Simulation summary

| Formula | Space group | Method | Result |
|---|---|---|---|
| cubic CaMg₃ | Fm3̄m, cubic | r2SCAN | plasma frequency 5.10 eV; rms Fermi velocity 7.51 ×10⁵ m/s; resistivity times mean free path 15.1 ×10⁻¹⁶ Ω m² |
| triclinic C₁₆H₁₃ClO₃S | P1̄, triclinic | r2SCAN+rVV10 | hole mass (along a) 2.0 m_e |